Computed values

When the reaction CoCp(CO)2 → C7H4CoO2* + H* (by C-H scission; CoCp(CO)2 = dicarbonyl(cyclopentadienyl)cobalt) at a full inhibitor layer of bis(dimethylamino)dimethylsilane (bound by SiMe2(NMe2)2 → SiC6H17N2* + ½ H2; 1.9 per nm²) on Ru (0001), bare (1.57 nm² cell) is calculated with optB88-vdW//r2SCAN+rVV10 (remark: not checked against measurements; no path to this product was searched; the inhibitors move aside, over an unknown barrier), the reaction energy before product desorption, relative to the separated reactants is -2.07 eV.
When CH$_{2}$CHC(a) → CHCHC(a) + H(a) on the Si-terminated (110) face of Mo$_{3}$Si is calculated with RPBE//rev-vdW-DF2 (remark: not checked against measurements), the reaction energy relative to isolated adsorbed species, without coadsorbate interactions is 0.27 eV.
We ran RPBE//rev-vdW-DF2 on SiHBr* dissociation into SiBr* and H* on the Si-terminated C49-TiSi$_{2}$(021) surface (a < c < b) (remark: not checked against measurements) and found that its reaction energy relative to isolated adsorbed species, without coadsorbate interactions is -0.44 eV.
We ran r2SCAN on r2SCAN+rVV10 geometries on the reaction P=O + HF → P(F)-OH of one molecule with one P=O bond in phosphosilicate glass with one P to eight Si (modelled as Si32P4O74) (at one 1.45 Å bond picked as typical, with the attacked P bonded to O at 1.45, O at 1.55, O at 1.55 and O at 1.59 Å, and the double bond's O to 1 P) (remark: the same calculation in r2SCAN+rVV10 missed its lab check on reaction energies; the glass is a bond-switching model) and found that its reaction energy ΔE referenced to the isolated molecule and the bare glass, negative if favorable is 0.21 eV.
When the reaction CH3C(C)CH3* → CH3C(C)CH2* + H* on Si-terminated TaSi2(10-12) is calculated with optB88-vdW//rev-vdW-DF2 (remark: not checked against measurements; the surface itself rearranges), the reaction energy relative to isolated adsorbed species, without coadsorbate interactions is -0.16 eV.
When CH$_{2}$CH(ads) → CH$_{2}$C(ads) + H(ads) on IrAl(110) with mixed Al/Ir termination is calculated with r2SCAN+rVV10//rev-vdW-DF2 (remark: not checked against measurements), the reaction energy relative to isolated adsorbed species, without coadsorbate interactions is 0.02 eV.
When the reaction Si-H + NH3 → Si-NH2 + H2 of one molecule with one Si-H bond in amorphous hydrogenated silicon nitride (SiN:H) with 20 atomic percent hydrogen (simulation cell Si$_{44}$N$_{62}$H$_{26}$) (at one 1.48 Å bond picked for a low transition state, with the attacked Si bonded to H at 1.48, N at 1.72, N at 1.73 and N at 1.75 Å, and the leaving H to 1 Si) is calculated with PBE0-D3(BJ) on r2SCAN+rVV10 geometries (remark: the same calculation in r2SCAN+rVV10 missed its lab check on reaction energies; the glass is a bond-switching model), the reaction energy ΔE (from the isolated molecule and bare glass, byproduct released as gas, negative if favorable) is -0.73 eV.
We ran RPBE//rev-vdW-DF2 on the reaction CH2CHC(O)CHCHCHCH* → CH2CHC(O)CHCHCHC* + H* on Ni(111) (remark: not checked against measurements; close to its periodic image, so may depend on the cell's size) and found that its reaction energy relative to isolated adsorbed species, without coadsorbate interactions is 0.03 eV.